Relaxed structures from a DFT study of Pt on Ga's site in InGaAs2 (P-4m2); In and Ga in alternate (001) planes (the real alloy is mostly random)

They can include metastable forms, forms that only their symmetry keeps from distorting, and reference structures, such as a clean host or a free molecule. Many lattices were held, and may come from another functional. Learned potentials proposed many of the starting structures, and made any amorphous part.

A supercell with the defect (108 As, 53 Ga, 54 In and 1 Pt atoms, charge -1), relaxed in r2SCAN:
216
Lattice="12.459 -12.459 0 12.459 12.459 0 0 0 17.7673" pbc="T T T"
In 4.145 -4.099 0.112
In 8.314 -4.099 0.113
In 4.152 -0.053 0.122
In 8.306 -0.053 0.123
As 12.452 -10.376 1.604
As 8.315 -6.263 1.606
As 12.467 -6.231 1.603
As 16.613 -6.22 1.602
As 12.547 -2.074 1.588
As 16.635 -2.074 1.598
As 20.741 -2.074 1.598
As 4.148 2.11 1.614
As 8.311 2.11 1.614
As 12.466 2.083 1.604
As 16.613 2.07 1.602
As 20.764 2.07 1.602
As 8.305 6.239 1.602
As 12.451 6.228 1.603
As 16.603 6.196 1.606
As 12.371 10.385 1.588
As 4.077 -2.084 1.802
As 8.382 -2.085 1.803
Pt 6.229 -2.08 2.946
Ga 14.528 -10.38 2.961
Ga 10.389 -6.24 2.961
Ga 14.54 -6.229 2.961
Ga 18.688 -6.187 2.961
Ga 10.512 -2.079 2.961
Ga 14.582 -2.08 2.964
Ga 18.688 -2.078 2.964
Ga 22.795 -2.08 2.964
Ga 18.688 2.033 2.958
Ga 10.39 2.079 2.962
Ga 14.54 2.069 2.961
Ga 22.837 2.069 2.961
Ga 6.229 2.19 2.974
Ga 18.688 6.106 2.95
Ga 10.378 6.23 2.961
Ga 14.529 6.219 2.96
Ga 14.406 10.379 2.96
As 6.231 -4.218 4.107
As 6.23 0.061 4.135
As 10.387 -8.316 4.32
As 14.533 -8.301 4.32
As 10.42 -4.162 4.313
As 14.545 -4.156 4.321
As 18.689 -4.133 4.326
As 2.043 0.004 4.314
As 10.416 0.004 4.314
As 14.544 -0.002 4.321
As 18.689 -0.021 4.325
As 22.833 -0.002 4.321
As 14.531 4.143 4.32
As 18.688 4.072 4.332
As 6.229 4.236 4.334
As 10.386 4.158 4.32
As 10.374 8.303 4.321
As 14.499 8.297 4.313
In 4.208 -4.147 5.797
In 8.253 -4.148 5.798
In 4.205 0.01 5.809
In 8.254 0.01 5.809
In 12.451 -12.444 5.935
In 8.31 -8.307 5.929
In 12.46 -8.305 5.93
In 16.608 -8.301 5.932
In 12.47 -4.165 5.937
In 16.613 -4.154 5.934
In 12.467 0.015 5.935
In 16.612 0.005 5.933
In 20.765 0.005 5.933
In 8.31 4.158 5.932
In 12.458 4.154 5.93
In 16.608 4.152 5.929
In 8.306 8.305 5.934
In 12.45 8.294 5.937
As 4.175 -2.074 7.438
As 8.284 -2.074 7.438
As 12.457 -10.375 7.547
As 8.295 -6.196 7.491
As 12.463 -6.235 7.546
As 16.61 -6.228 7.545
As 12.457 -2.074 7.528
As 16.609 -2.075 7.538
As 20.768 -2.075 7.538
As 4.159 2.051 7.499
As 8.3 2.051 7.5
As 12.461 2.084 7.547
As 16.609 2.079 7.544
As 20.768 2.079 7.544
As 8.309 6.231 7.545
As 12.456 6.225 7.546
As 16.623 6.264 7.491
As 12.461 10.385 7.528
Ga 2.112 -2.079 8.834
Ga 6.23 -2.079 8.824
Ga 10.347 -2.079 8.834
Ga 10.382 -10.378 8.899
Ga 6.229 -6.219 8.858
Ga 10.365 -6.218 8.869
Ga 14.537 -6.238 8.901
Ga 14.527 -2.078 8.888
Ga 18.689 -2.079 8.887
Ga 2.094 2.064 8.874
Ga 6.229 2.064 8.86
Ga 10.365 2.065 8.874
Ga 14.536 2.081 8.899
Ga 18.689 2.082 8.892
Ga 6.23 6.219 8.893
Ga 10.381 6.221 8.9
Ga 14.554 6.241 8.869
Ga 10.391 10.38 8.888
As 10.372 -8.292 10.242
As 14.544 -8.323 10.245
As 14.527 -4.154 10.246
As 18.688 -4.157 10.241
As 6.229 -4.141 10.215
As 10.361 -4.14 10.222
As 2.099 -0.016 10.222
As 6.23 -0.016 10.215
As 10.36 -0.016 10.222
As 14.527 -0.002 10.246
As 18.688 0 10.241
As 22.85 -0.002 10.246
As 6.229 4.134 10.235
As 10.375 4.137 10.245
As 14.546 4.167 10.242
As 18.688 4.17 10.231
As 10.391 8.305 10.245
As 14.557 8.319 10.222
In 12.459 -8.304 11.845
In 16.609 -4.154 11.845
In 4.169 -4.135 11.845
In 8.29 -4.135 11.845
In 12.436 -4.144 11.835
In 0.024 -0.007 11.834
In 4.169 -0.014 11.844
In 8.29 -0.014 11.844
In 12.435 -0.008 11.834
In 16.609 0.005 11.845
In 20.768 0.005 11.845
In 12.459 4.155 11.845
In 8.308 8.305 11.845
In 12.482 8.315 11.835
In 8.297 -8.279 11.853
In 4.161 4.131 11.856
In 8.298 4.131 11.856
In 16.621 4.179 11.853
As 12.475 -10.391 13.448
As 12.446 -6.221 13.446
As 16.613 -6.237 13.446
As 12.443 2.067 13.448
As 16.612 2.088 13.444
As 20.765 2.088 13.444
As 8.305 6.222 13.446
As 12.471 6.238 13.446
As 8.292 -6.205 13.468
As 4.166 -2.074 13.475
As 8.293 -2.074 13.475
As 12.442 -2.075 13.456
As 16.61 -2.074 13.45
As 20.767 -2.074 13.45
As 4.168 2.055 13.469
As 8.291 2.055 13.469
As 16.626 6.254 13.468
As 12.476 10.384 13.456
Ga 10.389 -10.386 14.79
Ga 10.374 -6.215 14.816
Ga 14.53 -6.232 14.79
Ga 2.086 -2.08 14.828
Ga 10.372 -2.08 14.829
Ga 14.528 -2.08 14.797
Ga 18.688 -2.079 14.803
Ga 2.09 2.056 14.819
Ga 10.369 2.056 14.82
Ga 14.529 2.073 14.79
Ga 18.689 2.082 14.801
Ga 6.229 6.218 14.803
Ga 10.388 6.227 14.79
Ga 14.544 6.244 14.815
Ga 10.39 10.379 14.796
Ga 6.229 -6.195 14.855
Ga 6.229 -2.081 14.864
Ga 6.23 2.038 14.857
As 10.389 -8.311 16.143
As 14.531 -8.306 16.145
As 14.535 -4.158 16.147
As 14.536 0.001 16.145
As 22.841 0.001 16.145
As 14.529 4.148 16.143
As 10.387 4.153 16.146
As 10.383 8.301 16.146
As 18.688 -4.158 16.153
As 10.356 -4.148 16.191
As 2.106 -0.013 16.198
As 10.352 -0.013 16.199
As 18.688 0.001 16.152
As 6.229 4.147 16.165
As 18.689 4.154 16.162
As 14.561 8.311 16.19
As 6.229 -4.132 16.252
As 6.23 -0.027 16.254
In 12.454 -12.451 17.759
In 8.32 -8.314 17.752
In 12.459 -8.304 17.76
In 16.599 -8.298 17.757
In 12.462 -4.155 17.758
In 16.608 -4.152 17.757
In 12.464 0.008 17.759
In 16.609 0.001 17.757
In 20.768 0.001 17.757
In 16.598 4.145 17.752
In 8.318 4.161 17.757
In 12.459 4.155 17.76
In 8.309 8.307 17.757
In 12.456 8.304 17.758
